Computed values

compound  space group  case  method  V/N [Å³/atom]
CdHgS2  I-42d  -  r²SCAN-L  26.2
Hf₃BN₂  No. 71  (001) in-plane biaxial strain of -2.25%  r²SCAN  11.9